First-principles data

[r²SCAN hyperfine tensor] VV⁰ with Sn at a back site in 3C-SiC strained by (−2%, +0.2%, −2%): dipolar coupling b of ¹³C at C1 = 19.5 MHz